Simulation summary

With r²SCAN+D3(BJ), we obtain for Bi7 O12 Sb1 (P1, #1) a hole effective mass (harmonic mean over directions) of 1.108 m₀.
Calculations on Bi1 Cs1 Se1 Te1 (R3m, #160) with mBEEF (remark: doubtful) yield a hole effective mass (harmonic mean over directions) of 0.763 m₀.
With PBEsol+D3(BJ), we obtain for As2 Ba4 Bi2 In1 Tl3 (Cm, #8) a hole effective mass (harmonic mean over directions) of 0.511 m₀.
With LAK, we obtain for HfSi3C4 (R3m) a hole effective mass (harmonic mean over directions) of 0.637 m₀.
Calculations on Br6 Sr1 Th1 (R-3, #148) with SG4 (remark: doubtful) yield a hole effective mass (harmonic mean over directions) of 3.273 m₀.
Calculations on BaBi2O6 (P-31m) with LDA (remark: doubtful) yield a hole effective mass (harmonic mean over directions) of 2.298 m₀.
With GAM, we obtain for Mg4 S4 Te1 Zn1 (Imm2, #44) (remark: doubtful) a hole effective mass (harmonic mean over directions) of 0.621 m₀.
Calculations on Rb1 Sc1 Te2 (R-3m, #166) with r2SCAN yield a hole effective mass (harmonic mean over directions) of 0.321 m₀.
With mBJ, we obtain for Ge1 Mg6 O8 (Fm-3m, #225) a hole effective mass (harmonic mean over directions) of 1.460 m₀.
Calculations on Hf2 N2 Se1 (P6₃/mmc, #194) with LDA yield a hole effective mass (harmonic mean over directions) of 0.390 m₀.
With LDA, we obtain for In2Al2S2TeSe (Pm) a hole effective mass (harmonic mean over directions) of 0.380 m₀.
With r2SCAN, we obtain for bismuth orthoniobate (I4₁/a, #88) a hole effective mass (harmonic mean over directions) of 1.263 m₀.